First-principles data

Formula, Space group, Functional, Result
triclinic C15H11F2NO, P-1, r²SCAN+rVV10, nearest neighbours (H–N) 1.02 Å; nearest neighbours (C–H) 1.08 Å; nearest neighbours (C–O) 1.23 Å; nearest neighbours (C–F) 1.34 Å; nearest neighbours (C–N) 1.37 Å; nearest neighbours (C–C) 1.38 Å
orthorhombic Co1 Ni6 V2, Fmmm, DFT (r2SCAN), nearest neighbours (V–Co) 2.43 Å; nearest neighbours (V–Ni) 2.43 Å
monoclinic K2 Pt1 Rh2 Se6, C2/m, r²SCAN+rVV10, nearest neighbours (Rh–Se) 2.50 Å; nearest neighbours (Pt–Se) 2.51 Å; nearest neighbours (K–Se) 3.24 Å
rock-salt GdS, -, DFT (r2SCAN), nearest neighbours (Gd–S) 2.79 Å
rhombohedral Er1 Na1 Se2, R-3m, DFT (r2SCAN), nearest neighbours (Er–Se) 2.84 Å; nearest neighbours (Na–Se) 3.01 Å
tetragonal Hf4 Ti1 Zn5, P4/mmm, DFT (r2SCAN), nearest neighbours (Ti–Zn) 2.72 Å; nearest neighbours (Hf–Zn) 2.83 Å
hexagonal Cr6 Sc1 Si6, P6/mmm, DFT (r2SCAN), nearest neighbours (Si–Si) 2.42 Å; nearest neighbours (Cr–Si) 2.45 Å; nearest neighbours (Sc–Si) 2.80 Å
tetragonal Au1 Nb7, P4/mmm, DFT (r2SCAN), nearest neighbours (Nb–Nb) 2.81 Å; nearest neighbours (Nb–Au) 2.90 Å
monoclinic Se4 Ta2 V1, C2/m, DFT (r2SCAN), nearest neighbours (Ta–Se) 2.56 Å; nearest neighbours (V–Se) 2.56 Å
V7Se12, C2/m, r²SCAN+rVV10, nearest neighbours (V–Se) 2.48 Å
orthorhombic Ca1 Co1 N4 Np2, Cmcm, DFT (r2SCAN), nearest neighbours (Co–N) 1.92 Å; nearest neighbours (Np–N) 2.26 Å; nearest neighbours (Ca–N) 2.49 Å
Na3Cr2PaSe6, C2/m, DFT (r2SCAN), nearest neighbours (Cr–Se) 2.68 Å; nearest neighbours (Pa–Se) 2.80 Å; nearest neighbours (Na–Se) 2.91 Å
monoclinic Cu1 K1 Mn1 Te3, P2_1/m, r²SCAN+rVV10, nearest neighbours (Cu–Te) 2.60 Å; nearest neighbours (Mn–Te) 2.73 Å; nearest neighbours (K–Te) 3.48 Å
monoclinic C2H3Cl3, P2_1/c, r²SCAN+rVV10, nearest neighbours (C–H) 1.09 Å; nearest neighbours (C–Cl) 1.78 Å
triclinic C6H16Cl2P2Sn, P-1, r²SCAN+rVV10, nearest neighbours (C–H) 1.09 Å; nearest neighbours (C–P) 1.81 Å; nearest neighbours (Sn–P) 2.66 Å; nearest neighbours (H–Cl) 2.69 Å
NaMn(AsO4)(CO3), P21, r²SCAN+U, nearest neighbours (C–O) 1.22 Å; nearest neighbours (As–O) 1.67 Å; nearest neighbours (Mn–O) 1.86 Å; nearest neighbours (Na–O) 2.26 Å
BaSr2S3, Immm, r²SCAN+rVV10, nearest neighbours (Sr–S) 2.99 Å; nearest neighbours (Ba–S) 3.08 Å
triclinic F6 Pt1 Rh1, P-1, DFT (r2SCAN), nearest neighbours (Rh–F) 1.96 Å; nearest neighbours (Pt–F) 1.99 Å
Ti4WAu3, P4/mmm, DFT (r2SCAN), nearest neighbours (Ti–W) 2.69 Å; nearest neighbours (Ti–Au) 2.80 Å
hexagonal antiperovskite LiBa3N, -, r²SCAN+rVV10, nearest neighbours (Ba–N) 2.70 Å; nearest neighbours (Li–Ba) 4.12 Å
ZnF3, Pm-3m, DFT (r2SCAN), nearest neighbours (Zn–F) 1.90 Å
RbTlAu2Se2, Amm2, r²SCAN+rVV10, nearest neighbours (Au–Se) 2.44 Å; nearest neighbours (Tl–Au) 3.13 Å; nearest neighbours (Rb–Se) 3.34 Å
trigonal C1 Mo2 Pt1, P-3m1, DFT (r2SCAN), nearest neighbours (Mo–C) 2.11 Å; nearest neighbours (Mo–Pt) 2.81 Å
B2 PdBe, Pm-3m, DFT (r2SCAN), nearest neighbours (Pd–Be) 2.44 Å
tetragonal Mo2 N1 Pt1 W1, P4/mmm, DFT (r2SCAN), nearest neighbours (Mo–N) 2.04 Å; nearest neighbours (W–N) 2.04 Å; nearest neighbours (Mo–Pt) 2.89 Å
tetragonal Al3 Ga1 Ni4, P4/mmm, DFT (r2SCAN), nearest neighbours (Ni–Al) 2.48 Å; nearest neighbours (Ni–Ga) 2.49 Å
tetragonal Ag1 Ga3 Y1, I-4m2, DFT (r2SCAN), nearest neighbours (Ga–Ga) 2.40 Å; nearest neighbours (Ag–Ga) 2.59 Å; nearest neighbours (Y–Ga) 3.18 Å
SrAu6Ge3, R3, DFT (r2SCAN), nearest neighbours (Au–Ge) 2.47 Å; nearest neighbours (Sr–Ge) 3.10 Å
orthorhombic Ag1 Mg3 Pt1, Cmcm, DFT (r2SCAN), nearest neighbours (Mg–Pt) 2.72 Å; nearest neighbours (Mg–Ag) 2.75 Å
Remeika phase Nd3Ir4Sn13, Pm-3n, DFT (r2SCAN), nearest neighbours (Ir–Sn) 2.68 Å; nearest neighbours (Sn–Sn) 2.97 Å; nearest neighbours (Nd–Sn) 3.43 Å
BaHgPaCl6, P-31c, r²SCAN+rVV10, nearest neighbours (Pa–Cl) 2.65 Å; nearest neighbours (Ba–Cl) 3.09 Å; nearest neighbours (Hg–Cl) 3.46 Å
tetragonal Au1 La2 Rh4 Sb3, P-4m2, DFT (r2SCAN), nearest neighbours (Rh–Sb) 2.53 Å; nearest neighbours (Rh–Au) 2.67 Å; nearest neighbours (La–Rh) 3.31 Å